Simulation summary

When BaS in P63/mmc (under uniaxial strain of +0.8% in the [1-100] direction) is calculated with DFT-PBEsol, the total energy per atom referenced to zero strain is 0.304 meV/atom and the applied uniaxial stress (σ > 0 for tension) is 0.424 GPa.

When ScY2LaO6 in R3 (under uniaxial strain of +1% in the [11-20] direction) is calculated with DFT (LDA), the total energy per atom referenced to zero strain is 0.873 meV/atom and the applied uniaxial stress (σ > 0 for tension) is 2.068 GPa.

We ran rSCAN on wurtzite GaAs (applied [11-20]–[1-100] shear of +2.25%) and found that its total energy per atom referenced to zero strain is 1.726 meV/atom and its shear stress τ is 1.068 GPa.

We ran rev-vdW-DF2 on VInPb2O6 in Pmm2 (biaxially strained by -1% in the (001) plane) and found that its total energy per atom referenced to zero strain is 1.648 meV/atom and its mean in-plane normal stress in the tension-positive convention is -1.628 GPa.

We ran DFT-PBEsol on ordered In0.6Al0.4As in Cm (biaxially strained by -0.75% in the (001) plane) and found that its total energy per atom referenced to zero strain is 0.953 meV/atom and its mean in-plane normal stress in the tension-positive convention is -0.778 GPa.

When Zn2SnMgO4 in P-42m (uniaxially strained by +1.6% along [001], zero transverse strain) is calculated with MACE-MPA-0+D3(BJ) (machine-learned potential), the total energy per atom referenced to zero strain is 1.199 meV/atom and the applied uniaxial stress (σ > 0 for tension) is 1.735 GPa.

When LiCdPO4 in I-4 (+1.6% biaxial strain in the (110) plane, other dimensions held) is calculated with DFT-PBE, the total energy per atom referenced to zero strain is 2.153 meV/atom and the mean in-plane normal stress in the tension-positive convention is 1.909 GPa.

We ran DFT-PBEsol on In4O4SeS in P-6m2 (+1% biaxial strain in the (0001) plane, other dimensions held) and found that its total energy per atom referenced to zero strain is 2.198 meV/atom and its mean in-plane normal stress in the tension-positive convention is 2.689 GPa.

We ran non-SCC DFTB (tight binding) on SiO2 in C2221 (biaxially strained by -4.5% in the (100) plane) and found that its total energy per atom referenced to zero strain is 17.29 meV/atom and its mean in-plane normal stress in the tension-positive convention is -4.834 GPa.

When hcp Al in P63/mmc (-0.5% biaxial strain in the (0001) plane) is calculated with EAM (force field), the total energy per atom referenced to zero strain is 0.393 meV/atom and the mean in-plane normal stress in the tension-positive convention is -0.746 GPa.

When SnPbI4 in R-3m ((0001)-plane biaxial strain: +1.5%, cell clamped out of plane) is calculated with rev-vdW-DF2, the total energy per atom referenced to zero strain is 1.970 meV/atom and the mean in-plane normal stress in the tension-positive convention is 0.498 GPa.

We ran DFT (LDA) on ZrSnSSe3 in P3m1 (+2% biaxial strain in the (0001) plane) and found that its total energy per atom referenced to zero strain is 8.635 meV/atom and its mean in-plane normal stress in the tension-positive convention is 2.738 GPa.

We ran Buckingham (force field) on rutile TiO2 in P42/mnm (-2.4% uniaxial strain along [001]) and found that its total energy per atom referenced to zero strain is 6.848 meV/atom and its applied uniaxial stress (σ > 0 for tension) is -9.055 GPa.

When a sheet of BiSbTe3 (+6% biaxial strain in its plane) is calculated with DFT-PBE, the total energy per atom referenced to zero strain is 45.27 meV/atom and the average in-plane stress (tensile positive) is 3.338 N/m.

When ordered Hf0.25Ti0.75Si in Pm (biaxially strained by -1% in the (001) plane) is calculated with PET-OMat-S (machine-learned potential), the total energy per atom referenced to zero strain is 2.633 meV/atom and the mean in-plane normal stress in the tension-positive convention is -2.731 GPa.

When ordered Sn0.25Ge0.75Te in R-3m ((10-10)-plane biaxial strain: +2.4%, cell clamped out of plane) is calculated with PET-OMat-S (machine-learned potential), the total energy per atom referenced to zero strain is 10.21 meV/atom and the mean in-plane normal stress in the tension-positive convention is 2.290 GPa.